## triclinic CaCrP2O7 (P-1)
r²SCAN+U results
bulk elastic modulus: 77 GPa

## monoclinic Zn2MnPuO6 (C2/c)
r²SCAN+U results
principal component of the electric field gradient at the zinc site: 1.49 ×10²¹ V/m²
EFG asymmetry parameter η at the Zn site: 0.60
size of the Zn NMR quadrupolar coupling C_Q: 4.41 MHz
position of the highest-frequency peak in the zinc NQR spectrum: 1.25 MHz
principal component of the electric field gradient at the manganese site: 4.86 ×10²¹ V/m²
EFG asymmetry parameter η at the Mn site: 0.15

## orthorhombic Ag2Au8Si (Imm2)
r²SCAN results
N(E_F) with SOC: 0.21 per eV per atom

## monoclinic LiSn(NH2)3 (P21/c)
r²SCAN+rVV10 results
calculated smallest direct band-gap energy E_g,dir: 3.18 eV
calculated SOC-corrected band gap: 3.12 eV